{"formula": "LaTi2Ir2", "sg": "I4/mmm", "xc": "HSE06", "remark": "without LO-TO splitting", "highest zone-center phonon frequency [cm⁻¹]": 279}
{"formula": "Sn2TeSe6", "sg": "C2/m", "xc": "rVV10", "remark": "without LO-TO splitting", "highest zone-center phonon frequency [cm⁻¹]": 221}
{"formula": "LiAuF4", "sg": "I4/mcm", "xc": "r2SCAN", "remark": "without LO-TO splitting", "highest zone-center phonon frequency [cm⁻¹]": 583}
{"formula": "ordered Ge1.5Sn0.5O3", "sg": "R-3", "xc": "r2SCAN", "remark": "doubtful; without LO-TO splitting", "highest zone-center phonon frequency [cm⁻¹]": 805}
{"formula": "Cs2PoI6", "sg": "I4/m", "case": "+4.5% equibiaxial strain in (001), other strain components zero", "xc": "PBEsol", "remark": "without LO-TO splitting", "highest zone-center phonon frequency [cm⁻¹]": 137}
{"formula": "AlGaTe3", "sg": "Cc", "case": "+2% biaxial strain in the (100) plane, other dimensions held", "xc": "r2SCAN", "remark": "without LO-TO splitting", "highest zone-center phonon frequency [cm⁻¹]": 332}
{"formula": "SrIrGe2", "sg": "R-3m", "case": "+2.25% equibiaxial strain in (0001), other strain components zero", "xc": "r2SCAN", "remark": "without LO-TO splitting", "highest zone-center phonon frequency [cm⁻¹]": 176}
{"formula": "ordered GaAs0.4Sb0.6", "sg": "I-4m2", "xc": "r2SCAN", "remark": "without LO-TO splitting", "highest zone-center phonon frequency [cm⁻¹]": 253}
{"formula": "Bi2O2S", "sg": "Pnnm", "case": "+0.5% uniaxial strain along [001]", "xc": "PBEsol", "remark": "doubtful: this method may have relaxed the cell to another structure than the given one; without LO-TO splitting", "highest zone-center phonon frequency [cm⁻¹]": 516}
{"formula": "AlSiTe", "sg": "R-3m", "case": "+4.5% shear strain between [1-100] and [0001]", "xc": "rev-vdW-DF2", "remark": "without LO-TO splitting", "highest zone-center phonon frequency [cm⁻¹]": 473}
{"formula": "Bi4Se3O4", "sg": "Amm2", "case": "-1.2% (010) biaxial strain", "xc": "SevenNet-0 (machine-learned potential)", "remark": "without LO-TO splitting", "highest zone-center phonon frequency [cm⁻¹]": 374}
{"formula": "In2Ga2As3Sb", "sg": "P3m1", "case": "at 2 GPa", "xc": "r2SCAN", "remark": "without LO-TO splitting", "highest zone-center phonon frequency [cm⁻¹]": 259}